Si-I, defect pair of a substitutional Se dopant and a substitutional Te dopant (SeSi–TeSi), charge +1, spin 1/2, about C3v symmetry, nucleus: Se with 3 Si at 2.41 to 2.42 Å, part of the defect, 2.41 Å from the atom with the most spin | DD-PBE0 on HSE06 geometries (remark: probably depends on the cell's size; sensitive to the k-mesh; the isotropic part lacks core polarization) | Fermi contact hyperfine parameter a of ⁷⁷Se: 769 MHz | anisotropic ⁷⁷Se hyperfine coupling constant b (A∥ = a + 2b): 14.3 MHz